Computed values

crystal; space group; case; theory; result; expt.
B-V2O5; -; -; TASK; "calculated widest gap near the Fermi level 1.999 eV; calculated gap between filled and empty levels 1.999 eV"; V2O5 (Pmmn): band gap = 2.2 eV
L12 AuCu3; Pm-3m, No. 221; -; DFT-r2SCAN; "lattice constant a 3.735 Å; density 12.36 g/cm³; mean distance to the nearest neighbour 2.641 Å; shortest distance between two atoms 2.641 Å"; a = 3.747 Å (L1_2)
Pt2PdIn4; R-3m; (10-11) surface, 7.2 Å film; HISS; work function 4.29 eV; -
BaCaPb; P4/nmm, No. 129; (001)-oriented surface, 8.4-Å-thick slab; GW (G0W0 from r²SCAN); calculated band gap 0.75 eV; -